According to HISS, the MgTe4Y2 (001) surface in No. 12 (13.1 Å thick) has an electron affinity of 4.34 eV.

At the r2SCAN level, Sr substituting for Ba in Ba2Au4AlGe3 in P-4m2 (12.5% Sr) shows a DOS within ~0.4 eV of EF of 0.416 states/eV per atom.

According to PBEsol, CoNi6Pt in No. 123 has a lattice constant a of 3.545 Å and a c-axis lattice parameter of 7.033 Å.

At the r2SCAN level, germanium incorporated on the indium sublattice (site 1 of 3) in In3N6Sc2Y in No. 25 (sublattice concentration 1/6) shows a calculated largest energy gap near the Fermi level of 1.126 eV and a calculated HOMO-LUMO gap of 0.000 eV.

At the r²SCAN+D3(BJ) level, Gd substituting for In (site 1 of 2) in In3Te4 in R-3m (1 in 12) shows a spin polarization around the Fermi energy of 3.13 %, a net spin magnetisation per cell of 7.197 Bohr magnetons and a maximum local spin moment of 7.064 Bohr magnetons.

At the r2SCAN level, tantalum incorporated on the titanium sublattice in dititanium carbide in No. 141 (sublattice concentration 1/16) shows a substitution energy of 0.22 eV.

At the PET-OMat-S (machine-learned potential) level, Zn substituting for Al in YIrAl4Si2 in P4/mmm (1 in 16) shows a substitution energy of 0.34 eV.

According to r²SCAN+D3(BJ)+SOC, the Ag4La5 (010) surface in No. 12 (6.0 Å thick) has a DOS within ~0.2 eV of EF of 1.092 states/eV per atom.

At the r2SCAN level, SSe4Sn5 in No. 12 shows a minimum interatomic distance of 2.935 Å.

According to r2SCAN, Sc5In2Al in I4/mmm has a lattice constant a of 4.428 Å and a c-axis lattice parameter of 18.07 Å.

According to MACE-MPA-0 (machine-learned potential), Ti2V2Si2C in Cm has a GH of 64.05 GPa, an E_VRH of 168.5 GPa, a highest phonon frequency at q = 0 for the cell used in the calculation of 528.3 cm-1, an isotropic Poisson ratio (VRH) of 0.316, a polycrystalline longitudinal elastic wave velocity vl of 7.021 km s⁻¹ and a transverse elastic wave velocity in the polycrystal of 3.645 km s⁻¹.

At the HSE06 level, the (100) surface of Ca3Zn in Pnma (11.8 Å film) shows a calculated energy gap of 0.00 eV.

According to r2SCAN, a neutral C interstitial in SrPtGa in P-6m2 (24-atom cell, from the pure elements) (remark: doubtful) has an E_form of 2.25 eV.

According to PBEsol, a neutral niobium antisite on the titanium site (site 1 of 3) in NbO8Ti3 in No. 25 (supercell size: 24 atoms) has a DOS within ~0.4 eV of EF of 0.532 states/eV per atom.

At the r2SCAN level, double perovskite CoFeLa2O6 in No. 148 shows a formation energy per atom of -2.69 eV/atom.

According to HSE06, CRhTi2 in No. 166 has a DOS within ~0.4 eV of EF of 0.477 states/eV per atom.